DFT results

Compound, System, Functional, Remark, Result
amorphous InGaZnO4 (cooled at 3 K/ps), "H atom (of a hydroxyl; nearest O at 0.980 and 2.28 Å; its O has Zn at 2.13 Å (which has 4 O), In at 2.20 Å (6 O), In at 2.20 Å (5 O)) at an O vacancy holding two H (charge +2; as one H on metal and a hydroxyl; the missing O was bonded to 2 In and 1 Ga; nearest metals Ga at 1.9 Å, In at 2.0 Å, In at 2.3 Å, Ga at 3.3 Å and Zn at 3.6 Å)", HSE06 on r2SCAN geometries, "such values missed their lab check, which had only other elements; a learned potential made the glass", C_Q (e²qQ/h) of ²H 0.259 MHz; EFG asymmetry parameter η 0.04
the reaction RuO(dmbd)* → RuO* + dmbd* on Ru(10-15), "dmbd: 2,3-dimethylbutadiene", r2SCAN+rVV10//rev-vdW-DF2, the same calculation in rev-vdW-DF2 missed its lab check, reaction barrier measured from the adsorbed reactant 0.29 eV